Calculated properties

GGA-PBE predicts that FeZr5As3 (P63/mcm, no. 193) has a magnetic moment of 0.16 μB per atom.

GGA-PBEsol predicts that a 2D slab of CdO (cadmium(II) oxide) (in the unit cell of SnO) has an electron affinity of 5.29 eV.

SevenNet-0 (machine-learned potential) gives Pb2ZrTiO6 (PZT 50/50) (P4/mmm, no. 123) (in the unit cell of Ba2ZrTiO6) a lowest optical phonon at the zone centre (negative if imaginary) of -261.1 cm⁻¹.

PET-OMAD-S (machine-learned potential) gives WTa (Cmme, no. 67) (biaxially strained by +1% in the (100) plane) a volume of 16.8 Å³ per atom.

EAM (force field) gives Fe4Co3Pt (Cmmm) (+1% uniaxial strain along [010]) an energy relative to the unstrained cell of 0.345 meV/atom and a uniaxial stress, positive in tension of 0.964 GPa.

GGA-PBEsol gives Al8MoTi3 (Imm2, no. 44) (ε_[100] = -1%, uniaxial) a lattice constant a of 3.870 Å, a lattice constant b of 3.933 Å, a lattice constant c of 24.15 Å, a density of 4.114 g/cm³, a mean distance to the nearest neighbour of 2.682 Å and a shortest distance from Al to its first shell of neighbours of 2.639 Å.

GGA-PBEsol predicts that Al3GaP3As (Cm, no. 8) (biaxially strained by +1% in the (001) plane) has a hole mass (harmonic mean over directions) of 0.265 m_e, an energy relative to the unstrained cell of 1.829 meV/atom and a mean in-plane stress, positive in tension of 1.426 GPa.

r²SCAN+rVV10 gives TiS2 (titanium(IV) sulfide) (P-3m1, no. 164) (biaxially strained by -1.2% in the (0001) plane) a calculated band gap of 0.00 eV. Measurements on unstrained TiS2 (C6 (CdI2 type), P-3m1) find an optical gap of 0.7 eV (298 K, near-stoichiometric, slightly Ti-rich).

r²SCAN predicts that Hg6HfMg (P-6m2, no. 187) (ε_[0001] = -2.25%, uniaxial) has a density of states within about 0.2 eV of the Fermi level of 0.435 states/eV per atom, an energy relative to the unstrained cell of 2.131 meV/atom and a uniaxial stress, positive in tension of -1.509 GPa.

MACE-MPA-0 (machine-learned potential) gives GeSb (germanium antimonide) (P4/mmm, no. 123) a formation energy of 0.23 eV per atom.

PW91 gives Ga4Fe6Li (R-3m, no. 166) (-4.5% biaxial strain parallel to (0001), zero out-of-plane strain) a magnetic moment of 0.98 μB per atom.

WC gives Mn2P (dimanganese phosphide) (P-62m, no. 189) (ferromagnetic configuration) a magnetic moment of 1.15 μB per atom.